Calculated properties

A two-dimensional (2D) nanosheet of BiSb₂GaTe₆ (P1) (thickness of 2 layers) was studied in r2SCAN+rVV10 (remark: doubtful), where its CBM depth below vacuum equals 4.64 eV.
A two-dimensional (2D) nanosheet of HfSn₂S₆ (P3̄1m) (1 ML) was studied in HSE06+D3, where its CBM depth below vacuum equals 5.53 eV.
The (112̄0) surface plane of InGa₃P₃As (R3m) (4.0 Å slab) was studied in r2SCAN+D4, where its CBM depth below vacuum equals 3.62 eV.
Te incorporated on the Se sublattice (site 4 of 5) in a sheet of Ga₆Se₅S (1/15 substitution) was studied in r2SCAN (remark: doubtful), where its CBM depth below vacuum equals 3.67 eV.
The (110) surface of RbSb2 (C2/m) (8.0 Å film) was studied in mBEEF, where its CBM depth below vacuum equals 2.60 eV.
A (100) film of AgBS2 (about 13 Å thick (on the ordered crystal's own axes), with Te for the outermost S) was studied in HISS, where its CBM depth below vacuum equals 3.88 eV.
The (110) surface plane of Si-III (4.7-Å-thick slab passivated with hydrogen) was studied in LDA, where its CBM depth below vacuum equals 3.18 eV.
The (10-10) surface of ZnSnF6 (R-3) (7.6 Å film) was studied in WC, where its CBM depth below vacuum equals 6.24 eV.
Within HISS, a (110)-oriented slab of SrCaMgP₂ (thickness ≈ 8 Å, indices referred to the ordered cell, Cd substituted for the outermost Ca) is found to have a CBM depth below vacuum of 2.56 eV.
The (010) surface plane of Mg₂CdHgSe₄ (Cm) (10.7 Å slab) was studied in HISS+SOC, where its CBM depth below vacuum equals 3.91 eV.
The (110) surface plane of BeH₂ (I4̄2d) (13.9 Å slab) was studied in r2SCAN+rVV10, where its CBM depth below vacuum equals 3.41 eV.
Within PBEsol, the (101) surface of Ca3W2N6 (I4/mmm) (3.8 Å film) is found to have a CBM depth below vacuum of 2.51 eV.
Within HISS, a (001)-oriented slab of CsBH₄ (thickness ≈ 14 Å, indices referred to the ordered cell, F substituted for the outermost H) is found to have a CBM depth below vacuum of 1.09 eV.
The (100) surface plane of ScBiS₃ (P2₁/m) (18.3 Å slab) was studied in r2SCAN, where its CBM depth below vacuum equals 5.97 eV.
Within PBEsol, the (010) surface plane of CuPS (Pnma) (3.5 Å slab) is found to have a CBM depth below vacuum of 4.04 eV.
The (010) surface plane of K₂BaCd₂Te₄ (C2/m) (4.6 Å slab) was studied in HISS, where its CBM depth below vacuum equals 2.35 eV.